First-principles data

Within transition-state theory on optB88-vdW//r²SCAN+rVV10, the reaction [C4H9S]* + Ru(EtCp)(dmpd) → dmpd* + [C4H9S]Ru(EtCp) (Ru(EtCp)(dmpd) = (2,4-dimethylpentadienyl)(ethylcyclopentadienyl)ruthenium) at a full inhibitor layer of butanethiol (bound by BuSH → C4H9S* + ½ H2; 6.1 per nm²), less one molecule per cell, on Cu (111), bare (1.48 nm² supercell, gas pressure 10 Pa) (remark: not checked against measurements; an inhibitor lifts off the surface, over an unknown barrier; from a constrained structure, not a true saddle; its electronic state is in doubt; the final products' energy is unknown; with estimated vibrations) is found to have a log10 of the net rate per site in s⁻¹ at 150 °C, for this reaction in the absence of competing ones of -47.9, a log10 of the net rate per site in s⁻¹ at 250 °C, for this reaction in the absence of competing ones of -38.9 and a log10 of the net rate per site in s⁻¹ at 350 °C, for this reaction in the absence of competing ones of -32.8.

The reaction Mo(CO)6 → Mo(CO)5* + CO* on bare TiN(100) slab (A = 1.16 nm² per cell) was studied in optB88-vdW//r²SCAN+rVV10 (remark: not checked against measurements), where its reaction energy before product desorption, relative to the separated reactants, with the surface annealed equals -2.11 eV.

Within transition-state theory on optB88-vdW//r²SCAN+rVV10, the reaction O-H* + Ir(MeCp)(chd) → O-Ir(chd)* + MeCpH (Ir(MeCp)(chd) = (1,3-cyclohexadiene)(methylcyclopentadienyl)iridium) at a full inhibitor layer of (dimethylamino)trimethylsilane (bound by SiMe3(NMe2) + H* → SiC3H9* + C2H7N; 0.7 per nm²) on methyl-functionalized amorphous SiO2 (model of SiOCH) with 2.8 Si-CH3/nm² and 1.4 OH/nm² (1.45 nm² supercell, gas pressure 10 Pa) (remark: not checked against measurements; one patch of a glass that a learned potential made; the slab may have a lower form; with estimated vibrations) is found to have a log10 of the net rate per site in s⁻¹ at 150 °C, for this reaction in the absence of competing ones of -11.2, a log10 of the net rate per site in s⁻¹ at 250 °C, for this reaction in the absence of competing ones of -8.6 and a log10 of the net rate per site in s⁻¹ at 350 °C, for this reaction in the absence of competing ones of -7.2.

Within rev-vdW-DF2//r²SCAN+rVV10, the reaction Hf(NMe2)4 → Hf(NMe2)3* + NMe2* (Hf(NMe2)4 = tetrakis(dimethylamido)hafnium) at a full inhibitor layer of (3-aminopropyl)triethoxysilane (bound by APTES → SiC7H18NO2* + C2H5O*; 1.3 per nm²) on W (110), bare (A = 1.48 nm² per cell) (remark: not checked against measurements; a product has no bond to the surface, and might desorb; the reference layer relaxed to a lower form) is found to have a final-state energy with products adsorbed, relative to reactants at infinite separation of 0.98 eV.

The reaction SiH2(NEt2)2 → SiH(NEt2)2* + H* (SiH2(NEt2)2 = bis(diethylamino)silane) at a full inhibitor layer of butanethiol (bound by BuSH → C4H9S* + ½ H2; 5.7 per nm²), less one molecule per cell, on Ru (0001), bare (A = 1.57 nm² per cell) was studied in optB88-vdW//r²SCAN+rVV10 (remark: not checked against measurements; an unconfirmed saddle), where its energy of the transition state with respect to the separated reactants equals 0.76 eV and its surface reaction barrier starting from the adsorbed state equals 1.67 eV.

The reaction O-H* + InCp → O-In* + CpH (InCp = (cyclopentadienyl)indium) on amorphous HfO2 with 6.7 OH per nm² (1.19 nm² cell, gas at 10 Pa) was studied in transition-state theory on optB88-vdW//r²SCAN+rVV10 (remark: r2SCAN+rVV10 missed its lab check on sticking probabilities; one patch of a glass that a learned potential made), where its Arrhenius Ea of the reaction from the adsorbed state at 250 °C equals 0.66 eV, its log10 of the surface reaction rate constant relative to the adsorbed state, k in s⁻¹, T = 250 °C equals 5.6, its log10 of the reverse rate constant in s⁻¹ at 250 °C equals 7.8 and its log10 of the reactive sticking probability at 250 °C equals -2.3.

The reaction Mo(CO)3(cht·H)* + H2 → Mo(CO)2(cht·H)(H2)* + CO on amorphous WO3 with 4.1 OH per nm² (a model of tungsten's native oxide), carrying the product of O-H* + Mo(cht)(CO)3 → O-Mo(CO)3(cht·H)* (1.46 nm² supercell, gas pressure 10 Pa) was studied in transition-state theory on optB88-vdW//r²SCAN+rVV10 (remark: not checked against measurements; one patch of a glass that a learned potential made; the precursor's own reaction is doubtful; with estimated vibrations), where its log10 of the surface reaction rate constant relative to the adsorbed state, k in s⁻¹, T = 250 °C equals -1.9.

The reaction AlCl3 → AlCl* + Cl* + Cl* at a full inhibitor layer of (dimethylamino)trimethylsilane (bound by SiMe3(NMe2) → SiC5H14N* + ½ H2; 2.0 per nm²) on Mo (110), bare (A = 1.54 nm² per cell) was studied in rev-vdW-DF2//r²SCAN+rVV10 (remark: not checked against measurements; a higher saddle may lie on the way; the inhibitors move aside, over an unknown barrier), where its energy of the transition state with respect to the separated reactants equals -1.96 eV and its surface reaction barrier starting from the adsorbed state equals 0.03 eV.

Within transition-state theory on rev-vdW-DF2//r²SCAN+rVV10, the reaction O-H* + Ru(tmm)(CO)3 → O-Ru(CO)3(tmm·H)* (Ru(tmm)(CO)3 = tricarbonyl(trimethylenemethane)ruthenium) at a full inhibitor layer of butylphosphonic acid (bound by BuPO3H2 → PC4H10O3* + H*; 2.8 per nm²) on wurtzite CoO(0001) with 5.7 bridging OH per nm² (a model of cobalt's native oxide) (1.40 nm² cell, gas at 10 Pa) (remark: not checked against measurements; a higher saddle may lie on the way; a surface atom is drawn up, over an unknown barrier; an unconfirmed saddle; other bonds change too; the true top may be higher; this method nearly closes the oxide's gap; with estimated vibrations) is found to have an Arrhenius Ea of the reaction from the adsorbed state at 250 °C of 0.77 eV, a log10 of the surface reaction rate constant relative to the adsorbed state, k in s⁻¹, T = 250 °C of 5.5 and a log10 of the forward turnover frequency in s⁻¹ at 250 °C, neglecting the reverse reaction of -3.9.

Within transition-state theory on rev-vdW-DF2//r²SCAN+rVV10, the reaction Si-H* + Ru(tmm)(CO)3 → Si-Ru(CO)3(tmm·H)* (Ru(tmm)(CO)3 = tricarbonyl(trimethylenemethane)ruthenium) on β-Si3N4(0001) with a mixed termination of Si-H at 6.0 nm⁻² and NH at 6.0 nm⁻² (1.50 nm² supercell, gas pressure 10 Pa) (remark: this method missed its lab check on sticking probabilities; from a constrained structure, not a true saddle; with estimated vibrations) is found to have a log10 of the surface reaction rate constant relative to the adsorbed state, k in s⁻¹, T = 250 °C of -6.3.

Within transition-state theory on rev-vdW-DF2//r²SCAN+rVV10, the reaction [C6H6N]* + WOCl4 → Cl* + [C6H6N]WOCl3 at a full inhibitor layer of aniline (bound by aniline + OH* → C6H6N* + H2O; 4.5 per nm²) on amorphous Al2O3 with 7.2 OH per nm² (1.11 nm² cell, gas at 10 Pa) (remark: not checked against measurements; from a constrained structure, not a true saddle; one patch of a glass that a learned potential made; the constraint may raise the top; the slab has a lower form; with estimated vibrations) is found to have a log10 of the net rate per site in s⁻¹ at 250 °C, for this reaction in the absence of competing ones of -20.4, a log10 of the net rate per site in s⁻¹ at 400 °C, for this reaction in the absence of competing ones of -15.9 and a log10 of the net rate per site in s⁻¹ at 550 °C, for this reaction in the absence of competing ones of -13.0.